Simulation summary

crystal	case	functional	remark	log₁₀ of the second-order rate constant (cm³ molecule⁻¹ s⁻¹) in the infinite-pressure limit at 100 °C	log₁₀ of the second-order rate constant (cm³ molecule⁻¹ s⁻¹) in the infinite-pressure limit at 200 °C	log₁₀ of the second-order rate constant (cm³ molecule⁻¹ s⁻¹) in the infinite-pressure limit at 300 °C	log₁₀ of the second-order rate constant (cm³ molecule⁻¹ s⁻¹) in the infinite-pressure limit at 400 °C
gas-phase ligand exchange between BBr3 and Zn(C2H5)2 to form BBr2CH2CH3 and Zn(C2H5)Br	-	transition-state theory with Eckart tunneling on PBE0-D3(BJ)//ωB97X-D3(BJ)	not checked against measurements	-16.4	-16.2	-16.1	-15.9
gas-phase reaction MoOCl4 + SiH3OH → Mo(OSiH3)(OH)Cl4	second reactant: a molecular model of a lone silanol, in its smallest model; surface modeled: silica	transition-state theory with Eckart tunneling on PW6B95-D3(BJ)//ωB97X-D3(BJ) (ωB97X-V for some structures)	not checked against measurements	-27.4	-24.8	-23.0	-21.7
the gas-phase ligand exchange InF3 + Si2H6 → InHF2 + SiH3SiH2F	-	transition-state theory with Eckart tunneling on CCSD(T)//ωB97X-D3(BJ)	not checked against measurements; overstated, as the saddle lies below the reactants; its basis overbinds saddles with such heavy atoms, so the barrier is probably too low	-12.9	-13.2	-13.3	-13.3
gas-phase reaction Si(CH3)3(NHSi(CH3)3) + Si(O)(OSiH3)3 → Si(CH2)(CH3)2(NHSi(CH3)3) + Si(OH)(OSiH3)3	second reactant: a molecular model of a non-bridging oxygen, which is an Si-O radical; surface modeled: silica	transition-state theory with Eckart tunneling on PW6B95-D3(BJ)//ωB97X-D3(BJ)	not checked against measurements; overstated, as the saddle lies below the reactants	-13.3	-14.3	-14.9	-15.3
silyl-transfer reaction SiCl(CH3)3 + Si2H6 → CH3Si(CH3)2SiH3 + SiH3Cl in the gas phase	-	transition-state theory with Eckart tunneling on PW6B95-D3(BJ)//ωB97X-D3(BJ)	not checked against measurements	-49.5	-42.2	-37.4	-34.0
gas-phase reaction HfCpCl3 + cyclo[NHSiH2NHSiH2] → Hf(cyclo[NSiH2NHSiH2])CpCl2 + HCl	second reactant: a molecular model of a silazane ring of two Si; surface modeled: silicon nitride	transition-state theory with Eckart tunneling on PW6B95-D3(BJ)//ωB97X-D3(BJ)	not checked against measurements; a structure keeps a stray imaginary mode; a lower saddle may exist	-23.1	-21.5	-20.5	-19.8
gas-phase reaction Hf(CH3O)(MeCp)2(CH3) + Si(OH)(NH2)3 → Hf(OSi(NH2)3)(CH3O)(MeCp)2 + CH4	second reactant: a molecular model of a silanol on nitride; surface modeled: silicon nitride	transition-state theory with Eckart tunneling on r2SCAN-D4//ωB97X-D3(BJ)	not checked against measurements	-20.3	-19.7	-19.4	-19.1
insertion reaction VOCl3 + SiH2 → VO(SiH2Cl)Cl2 in the gas phase	-	transition-state theory with Eckart tunneling on CCSD(T)//ωB97X-D3(BJ)	the same calculation in ωB97M-V missed its lab check on rates; overstated, as the saddle lies below the reactants; may be far slower at low pressure; its basis overbinds saddles with such heavy atoms, so the barrier is probably too low	-11.0	-11.5	-11.8	-11.9
the gas-phase reaction Al(CH3)3 + HOSiH2OSiH2OH → Al(OSiH2OSiH2OH)(CH3)2 + CH4	path: proton relay through the neighboring OH; second reactant: a molecular model of a pair of neighbouring silanols; surface modeled: silica	transition-state theory with Eckart tunneling on PBE0-D3(BJ)//ωB97X-D3(BJ)	not checked against measurements; the direct proton transfer may be lower; overstated, as the saddle lies below the reactants	-10.7	-11.7	-12.3	-12.8
gas-phase ligand exchange between ReF6 and Si2H6 to form ReHF5 and SiH3SiH2F	-	transition-state theory with Eckart tunneling on ωB97M-V//ωB97X-D3(BJ)	not checked against measurements; strong spin-orbit coupling is left out	-25.0	-22.7	-21.2	-20.1
gas-phase ligand exchange between WF6 and AlH3 to form WHF5 and AlH2F	-	transition-state theory with Eckart tunneling on PBE0-D3(BJ)//ωB97X-D3(BJ)	not checked against measurements; overstated, as the saddle lies below the reactants; the pair may be trapped as a complex	-13.0	-12.9	-12.7	-12.6
gas-phase abstraction reaction of H atoms with RhCl(CO)2 to give Rh(CO)2 and HCl	-	transition-state theory with Eckart tunneling on CCSD(T)//ωB97X-D3(BJ)	not checked against measurements; in ωB97M-V at 300 °C it's limited by collisions, so only an upper bound; part of the path wasn't followed, so the barrier may be higher; overstated, as the saddle lies below the reactants; its basis overbinds saddles with such heavy atoms, so the barrier is probably too low	-8.7	-8.6	-8.6	-8.5
gas-phase protolysis Al(CH3CH(CH3)O)(CH3)2 + HCl → Al(CH3CH(CH3)O)(CH3)Cl + CH4	-	transition-state theory with Eckart tunneling on ωB97M-V//ωB97X-D3(BJ)	this method missed its lab check on rates	-15.6	-15.3	-15.0	-14.8
the gas-phase ligand exchange MoF6 + Al(CH3)2Cl → MoClF5 + Al(CH3)2F	-	transition-state theory with Eckart tunneling on r2SCAN-D4//ωB97X-D3(BJ)	not checked against measurements	-16.4	-16.0	-15.7	-15.5
gas-phase ligand exchange via proton transfer NbF5 + HN(CH3)2 → Nb(N(CH3)2)F4 + HF	-	transition-state theory with Eckart tunneling on PW6B95-D3(BJ)//ωB97X-D3(BJ)	the same calculation in ωB97M-V missed its lab check on rates; the pair may be trapped as a complex	-19.4	-18.2	-17.3	-16.6
the gas-phase reaction NH3 + SiH(OSiH3)3 → H2 + Si(NH2)(OSiH3)3	second reactant: a molecular model of a hydride; surface modeled: silica	transition-state theory with Eckart tunneling on PW6B95-D3(BJ)//ωB97X-D3(BJ)	not checked against measurements	-33.8	-29.6	-26.8	-24.7